strontium nickel germanide (SrNi2Ge2) (space group I4/mmm) / DFT (PBE) (remark: doubtful: it includes the strain energy of another functional's geometry) / E_f -0.49 eV/atom
Sn3SiGe2C6 (space group Cm), (010) facet, 15.3 Å thick layer / DFT (PBEsol) (remark: doubtful: it includes the strain energy of another functional's geometry) / surface energy 1.98 J m⁻²
indium monotelluride (space group R3m), sheet, 1 ML / HSE06@PBE / electron affinity (EA) 3.58 eV
tantalum chromium molybdenum carbide (TaCrMoC3) (space group P3m1), substitutional B on the C site (BC) (next to 3 Cr and 3 Mo), +1% biaxial strain in the (0001) plane, 1/12 doping / DFT (PBE) / DOS within ~0.4 eV of EF 0.541 states/eV per atom / electron spin polarization in an energy window around EF -1.48 % / net μ_spin per cell 1.311 μB / largest local spin magnetic moment μ_spin 1.113 μB